Task: estimate the DFT-HSE06 result for LiMgAs [F-43m].
Answer: atomic volume 19.5 A^3/atom